Simulation summary

Ti2TaMoSe8 [Pmm2] was studied in PBEsol (remark: doubtful: it includes the strain energy of another functional's geometry), where its E$_{form}$ equals -0.88 eV atom⁻¹. Within MS2, wurtzite ZnSe [P63mc] (-1.5% biaxial strain in the (0001) plane) is found to have an electron band mass of 0.12 mₑ. In the lab, unstrained ZnSe (phase not stated) shows an electron mass of 0.16 m_e (4.2 K, photoluminescence). Al$_{2}$AsSb [Pmn2$_{1}$] was studied in LDA, where its mass density equals 4.086 g/cm^3, its average nearest-neighbor distance ⟨d$_{NN}$⟩ equals 2.494 Å, its cell length a equals 4.165 Å, its lattice parameter b equals 8.348 Å, its c-axis lattice parameter equals 5.859 Å and its average distance from the Sb site to its 4 nearest neighbors equals 2.633 Å. La2TiFeO6 [P4/mmm] (on the lattice of La2TiScO6) was studied in revPBE, where its magnetic moment equals 0.32 μB/atom.